Calculated properties

C12H11N3O5 (P21, monoclinic) was studied in r2SCAN+rVV10, where its C 2p orbital occupancy per atom equals 2.6, its occupied C 2p band centre relative to the VBM equals -5.02 eV, its H 1s orbital occupancy per atom equals 0.6, its occupied H 1s band centre relative to the VBM equals -6.41 eV, its O 2p orbital occupancy per atom equals 4.6 and its occupied O 2p band centre relative to the VBM equals -3.53 eV. Within r2SCAN meta-GGA, K2NaTcO4 (I-4) is found to have a K 3p orbital occupancy per atom of 5.9, an occupied K 3p band centre relative to the VBM of -14.25 eV, a Tc 4d orbital occupancy per atom of 4.7, an occupied Tc 4d band centre relative to the VBM of -4.99 eV, an O 2p orbital occupancy per atom of 4.9 and an occupied O 2p band centre relative to the VBM of -4.18 eV.